At the r²SCAN+rVV10 level, the reaction Al* + 3 F* + 2 Hhfac(g) → Al vacancy + AlF(hfac)2(g) + 2 HF(g) at a top Al atom (originally bonded to 3 F and 3 O) on fluorinated α-Al2O3(0001) with 10.2 F/nm² (on a reconstructed surface, cell area 1.37 nm²) (remark: this method missed its lab check on which materials etch; the starting site has a lower form; the surface has many rebuilt forms, and lower ones may exist) shows an overall reaction energy per removed atom of 3.66 eV.
According to rev-vdW-DF2//r²SCAN+rVV10, the reaction Al* + 3 F* + CO(g) → Al vacancy + AlF3(CO)(g) at a top Al atom (originally bonded to 5 F) on α-AlF3(01-12), five-coordinated site (surface area of 1.92 nm² per cell) (remark: not checked against measurements) has an overall reaction energy per removed atom of 4.12 eV.